First-principles data

When a single Ag atom adsorbed at an A-type, square-microfaceted step of Ir(111) is calculated with transition-state theory on RPBE with r2SCAN+rVV10's prefactor (remark: the same calculation in r2SCAN+rVV10 missed its lab check on barriers), the rate constant k(25 °C) per path for terrace hops is 4.2e+10 s⁻¹.
We ran transition-state theory on RPBE with PBEsol's prefactor on a stepped V(110) surface with a single Ru adatom at a close-packed step (remark: the same calculation in r2SCAN+rVV10 missed its lab check on barriers) and found that its rate constant k(25 °C) per path for terrace hops is 5.1e+06 s⁻¹, its rate constant k(100 °C) per path for terrace hops is 6.6e+07 s⁻¹, its rate constant k(250 °C) per path for terrace hops is 1.2e+09 s⁻¹ and its rate constant k(400 °C) per path for terrace hops is 6.1e+09 s⁻¹.
When one adsorbed Rh atom at an A-type step (square microfacet) of Rh(111) with an alternating Rh–Co step edge is calculated with transition-state theory on r2SCAN+rVV10 with PBEsol's prefactor (remark: this method missed its lab check on barriers; the added element's arrangement is assumed), the rate constant k(25 °C) per path for terrace hops is 1.7e+10 s⁻¹ and the rate constant k(100 °C) per path for terrace hops is 4.5e+10 s⁻¹.
When an isolated Mg atom adsorbed at the B-type ledge of Al(111) (triangular microfacet geometry) is calculated with transition-state theory on r2SCAN+rVV10 (remark: this method missed its lab check on barriers; only a scale, as the barrier is under 3 kT), the rate constant k(25 °C) per path for terrace hops is 2.2e+11 s⁻¹, the rate constant k(100 °C) per path for terrace hops is 3.6e+11 s⁻¹, the rate constant k(250 °C) per path for terrace hops is 6.4e+11 s⁻¹ and the rate constant k(400 °C) per path for terrace hops is 8.8e+11 s⁻¹.
When a single Au atom adsorbed at an A-type, square-microfaceted step of Ru(0001) is calculated with transition-state theory on r2SCAN+rVV10 with PBEsol's prefactor (remark: this method missed its lab check on barriers; the slab's magnetism may be an artefact), the rate constant k(25 °C) per path for terrace hops is 1.5e+10 s⁻¹ and the rate constant k(100 °C) per path for terrace hops is 3.4e+10 s⁻¹.
When a single Mo adatom at an A step (with a square microfacet) of fcc Co(111) is calculated with transition-state theory on r2SCAN+rVV10 with RPBE's prefactor (remark: this method missed its lab check on barriers; the adatom is metastable, as it's lower once it enters or rearranges the surface; the saddle is unconfirmed; functionals disagree on its spin), the rate constant k(25 °C) per path for terrace hops is 1.6e+09 s⁻¹, the rate constant k(100 °C) per path for terrace hops is 7.2e+09 s⁻¹, the rate constant k(250 °C) per path for terrace hops is 4.2e+10 s⁻¹ and the rate constant k(400 °C) per path for terrace hops is 1.1e+11 s⁻¹.
When an isolated Fe atom adsorbed at the B-type ledge of Cu(111) (triangular microfacet geometry) is calculated with transition-state theory on RPBE with r2SCAN+rVV10's prefactor (remark: the same calculation in r2SCAN+rVV10 missed its lab check on barriers; only a scale, as the barrier is under 3 kT), the rate constant k(25 °C) per path for terrace hops is 4.2e+11 s⁻¹, the rate constant k(100 °C) per path for terrace hops is 5.8e+11 s⁻¹, the rate constant k(250 °C) per path for terrace hops is 8.4e+11 s⁻¹ and the rate constant k(400 °C) per path for terrace hops is 1e+12 s⁻¹.
When a single Al adatom at an A step (with a square microfacet) of Ag(111) is calculated with transition-state theory on PBEsol with r2SCAN+rVV10's prefactor (remark: the same calculation in r2SCAN+rVV10 missed its lab check on barriers; the adatom is metastable, as it's lower once it enters or rearranges the surface; only a scale, as the barrier is under 3 kT), the rate constant k(25 °C) per path for terrace hops is 2.5e+11 s⁻¹, the rate constant k(100 °C) per path for terrace hops is 4e+11 s⁻¹, the rate constant k(250 °C) per path for terrace hops is 6.9e+11 s⁻¹ and the rate constant k(400 °C) per path for terrace hops is 9.4e+11 s⁻¹.
When a single Sb adatom at a B step (with a triangular microfacet) of Hf(0001) is calculated with transition-state theory on RPBE with PBEsol's prefactor (remark: the same calculation in r2SCAN+rVV10 missed its lab check on barriers), the rate constant k(25 °C) per path for terrace hops is 1.5e+10 s⁻¹ and the rate constant k(100 °C) per path for terrace hops is 3.8e+10 s⁻¹.
We ran transition-state theory on r2SCAN+rVV10 on a stepped Au(100) surface with a single Sb adatom at a close-packed step (remark: this method missed its lab check on barriers) and found that its rate constant k(25 °C) per path for terrace hops is 0.00072 s⁻¹, its rate constant k(100 °C) per path for terrace hops is 0.93 s⁻¹, its rate constant k(250 °C) per path for terrace hops is 3300 s⁻¹ and its rate constant k(400 °C) per path for terrace hops is 300000 s⁻¹.
We ran transition-state theory on PBEsol on a stepped Ta(110) surface with a single Au adatom at a close-packed step (remark: the same calculation in r2SCAN+rVV10 missed its lab check on barriers) and found that its rate constant k(25 °C) per path for terrace hops is 49000 s⁻¹, its rate constant k(100 °C) per path for terrace hops is 1.4e+06 s⁻¹, its rate constant k(250 °C) per path for terrace hops is 6.4e+07 s⁻¹ and its rate constant k(400 °C) per path for terrace hops is 5.3e+08 s⁻¹.